DFT results

Compound; Symmetry; Case; Theory; Result
trigonal BiPO4; P3221; temperature: 300; DFT-r2SCAN; "r2SCAN-BTE phonon thermal conductivity at room temperature, maximised over all directions 2.20 W/(m·K); direction-averaged phonon thermal conductivity of the isotopically pure crystal at room temperature from the Boltzmann transport equation with r2SCAN 1.49 W/(m·K); τ_4ph⁻¹/τ_tot⁻¹ for heat-carrying modes (r2SCAN-BTE, T = 300 K) 14 %; phonon MFP at 50% of cumulative κL at room temperature from the Boltzmann transport equation with r2SCAN 17.6 nm"
rhombohedral YbMg4S5; R-3m; temperature: 300; DFT-r2SCAN; "r2SCAN-BTE phonon thermal conductivity at room temperature, maximised over all directions 5.40 W/(m·K); 300 K lattice thermal conductivity (LTC) in the lowest-κ direction from r2SCAN Boltzmann transport calculations 2.45 W/(m·K); lattice thermal conductivity anisotropy ratio κ_max/κ_min at room temperature (BTE, r2SCAN) 2.20; direction-averaged phonon thermal conductivity of the isotopically pure crystal at room temperature from the Boltzmann transport equation with r2SCAN 4.53 W/(m·K); average relative linewidth ⟨Γ/ω⟩ at room temperature from the r2SCAN phonon Boltzmann equation 1.6 %; ratio of coherence conductivity κc to total lattice thermal conductivity κL at room temperature (BTE with the r2SCAN functional) 9 %"
tetragonal SrAl2S4; I422; temperature: 300; DFT-r2SCAN; "r2SCAN-BTE phonon thermal conductivity at room temperature, maximised over all directions 8.31 W/(m·K); direction-averaged phonon thermal conductivity of the isotopically pure crystal at room temperature from the Boltzmann transport equation with r2SCAN 4.09 W/(m·K); τ_4ph⁻¹/τ_tot⁻¹ for heat-carrying modes (r2SCAN-BTE, T = 300 K) 11 %; phonon MFP at 50% of cumulative κL at room temperature from the Boltzmann transport equation with r2SCAN 8.9 nm"
CoAsS; Pca21; temperature: 300; DFT-r2SCAN; "r2SCAN-BTE phonon thermal conductivity at room temperature, maximised over all directions 32.25 W/(m·K); 300 K lattice thermal conductivity (LTC) in the lowest-κ direction from r2SCAN Boltzmann transport calculations 26.96 W/(m·K); lattice thermal conductivity anisotropy ratio κ_max/κ_min at room temperature (BTE, r2SCAN) 1.20; direction-averaged phonon thermal conductivity of the isotopically pure crystal at room temperature from the Boltzmann transport equation with r2SCAN 29.65 W/(m·K); average relative linewidth ⟨Γ/ω⟩ at room temperature from the r2SCAN phonon Boltzmann equation 0.2 %; ratio of coherence conductivity κc to total lattice thermal conductivity κL at room temperature (BTE with the r2SCAN functional) 0.0 %"